crystal, space group, system, functional, remark, Ga 2p core-level shift relative to the same site in the perfect crystal [eV], Ga 2p binding energy minus its site-averaged value in the defect-free lattice [eV]
beta-Ga2O3, C2/m, "Mg on Ga's site next to N on O's site, charge 0, on the O site with 3 Ga at 1.84 to 1.94 Å and the Ga site with 6 O at 1.94 to 2.07 Å, atom: Ga with 3 O at 1.84 to 1.88 Å and 1 N at 1.93 Å, 1.9 Å from the defect", HSE06 ΔSCF on r2SCAN geometries, "such values missed their lab check, which had only other elements", 0.00, 0.04